[HSE06] rutile SnO2, nickel substituting for tin (Ni_Sn), charge -1, spin 3/2, about D2h symmetry, nucleus: Ni with 6 O at 2.00 to 2.03 Å, part of the defect and with the most spin (remark: transition-metal guests' couplings missed their lab check; the ground state is unsure; much of the isotropic part may be the PAW potential's error; the orbital term is left out, and may be large): ⁶¹Ni principal hyperfine coupling constant of smallest magnitude = 50.5 MHz, nickel-61 hyperfine interaction tensor eigenvalue of second-largest magnitude = 62.7 MHz, largest-magnitude eigenvalue of the nickel-61 hyperfine coupling tensor = 106 MHz, core-polarisation contribution to a_iso(⁶¹Ni) = 73.5 MHz
[HSE06] MgO (Fm-3m), nickel substituting for magnesium (Ni_Mg), charge 0, spin 1, about Oh symmetry, nucleus: Ni with 6 O at 2.11 Å, part of the defect and with the most spin (remark: transition-metal guests' couplings missed their lab check; much of the isotropic part may be the PAW potential's error; the orbital term is left out, and may be large): ⁶¹Ni principal hyperfine coupling constant of smallest magnitude = 74.5 MHz, nickel-61 hyperfine interaction tensor eigenvalue of second-largest magnitude = 74.5 MHz, largest-magnitude eigenvalue of the nickel-61 hyperfine coupling tensor = 74.5 MHz, core-polarisation contribution to a_iso(⁶¹Ni) = 85.9 MHz